Compound, Space group, System, Functional, E_vac − E_VBM [eV]
MgHg₂Te₃, "Imm2, no. 44", "(010) facet, 13.8 Å film", r²SCAN, 5.5
K₂HOBr, "P2₁/m, no. 11", "(100) facet, 19.0 Å film", GGA-PBEsol, 4.5
Cu₂ZrSSeTe, "C2/m, no. 12", "(001) facet, 21.1 Å film", HSE, 4.6
InAlTe3, Cc, "(010) surface, 19.3 Å film", PBEsol+D3(BJ), 4.9